We ran PBEsol on Cs2AgTaS4 (#70) (+1.5% uniaxial strain along [100]) and found that its distance from S to its farthest first-shell neighbor is 2.527 Å and its mean strain normal to the load axis is -0.373 %. We ran r2SCAN+D3(BJ) on WMo2VS8 (#44) (-3.6% biaxial strain in the (010) plane) and found that its distance from S to its farthest first-shell neighbor is 2.378 Å and its perpendicular strain ε⊥ along the (010) normal is 1.265 %. We ran PBE on MoReS2Te2 (Imm2) (-1.5% biaxial strain in the (001) plane) and found that its distance from S to its farthest first-shell neighbor is 2.362 Å and its perpendicular strain ε⊥ along the (001) normal is 1.581 %. When Sn2SSe3 (Pm) (+2.4% uniaxial strain along [001]) is calculated with PBE+D3(BJ), the distance from S to its farthest first-shell neighbor is 2.645 Å and the mean strain normal to the load axis is -0.784 %. We ran r2SCAN+D3(BJ) on WMo3S2Se6 (#8) (-3% biaxial strain in the (100) plane) and found that its distance from S to its farthest first-shell neighbor is 2.389 Å and its perpendicular strain ε⊥ along the (100) normal is 1.347 %. When HfSnS4 (#65) (-1.5% uniaxial strain along [100]) is calculated with PBEsol, the distance from S to its farthest first-shell neighbor is 2.628 Å and the mean strain normal to the load axis is 0.225 %. When Nb3V3S8 (#6) (+1.2% biaxial strain in the (100) plane) is calculated with PBEsol, the distance from S to its farthest first-shell neighbor is 2.642 Å and the perpendicular strain ε⊥ along the (100) normal is -1.004 %. We ran PBE+D3(BJ) on NiPS3 (#12) (+3% uniaxial strain along [100]) (remark: not the ground state) and found that its distance from S to its farthest first-shell neighbor is 2.066 Å and its mean strain normal to the load axis is -0.693 %. We ran PBE on arsenopyrite FeAsS (-3% biaxial strain in the (100) plane) (remark: doubtful) and found that its distance from S to its farthest first-shell neighbor is 2.360 Å and its perpendicular strain ε⊥ along the (100) normal is 1.066 %. When ZrSn2S6 (#12) (-2.25% biaxial strain in the (001) plane) is calculated with r2SCAN+D3(BJ), the distance from S to its farthest first-shell neighbor is 2.584 Å and the perpendicular strain ε⊥ along the (001) normal is 1.474 %. We ran r2SCAN+D3(BJ) on SnSSe (Cm) (+1% biaxial strain in the (001) plane) and found that its distance from S to its farthest first-shell neighbor is 2.616 Å and its perpendicular strain ε⊥ along the (001) normal is -0.725 %. When TaVS5 (#6) (at 9 GPa) is calculated with PBEsol, the distance from S to its farthest first-shell neighbor is 2.395 Å and the change in cell volume is -18.49 %. When AgAuS (#70) is calculated with PBEsol, the distance from S to its farthest first-shell neighbor is 2.307 Å. We ran r2SCAN+D3(BJ) on BiSbS3 (#71) (at 2 GPa) and found that its distance from S to its farthest first-shell neighbor is 2.826 Å and its change in cell volume is -4.575 %. We ran PBE+D3(BJ) on TaIrS4 (#31) (+0.8% biaxial strain in the (001) plane) and found that its distance from S to its farthest first-shell neighbor is 2.599 Å and its perpendicular strain ε⊥ along the (001) normal is -0.582 %. We ran PBE+D3(BJ) on W3MoS6Se2 (#44) (-2% biaxial strain in the (010) plane) and found that its distance from S to its farthest first-shell neighbor is 2.399 Å and its perpendicular strain ε⊥ along the (010) normal is 0.714 %.